DFT results

orthorhombic CoMg4Rh3Si2 [Amm2, #38]
functional: vdW-DF-cx
remark: doubtful: it includes the strain energy of another functional's geometry
energy of mixing from Mg2Co2Si and Mg2Rh2Si in the P4/mbm structure: 7.216 meV/atom